Simulation summary

We ran r²SCAN on a neutral Zr-on-Nb antisite in ZrNbN2 (space group P-6m2) (36-atom cell, from the pure elements) and found that its formation energy is -1.2 eV.